[r²SCAN] CuLaNi₃Zn (No. 10): net magnetic moment = 0.00 μB per atom
[r²SCAN] BaBe₃O₄ (No. 146): net magnetic moment = 0.00 μB per atom
[r²SCAN+rVV10] AsGePt (No. 61): net magnetic moment = 0.00 μB per atom
[r²SCAN] PuNi5 (P6/mmm): net magnetic moment = 0.49 μB per atom